DFT results

Within LDA, rutile TiO2 ((111) film at -2% biaxial strain, space group C2/m) (remark: not checked against measurements) is found to have an energy of the strained cell relative to the stress-free cell of 34.8 meV per formula unit and an average biaxial stress (+ tensile, − compressive) of -9.6 GPa.